According to r2SCAN, ordered W0.25Mo0.75 (Fm-3m, No. 225) has an E_f of 0.00 eV per atom.
At the r2SCAN level, Li4WO5 (P-1, No. 2) shows an E_f of -2.39 eV per atom.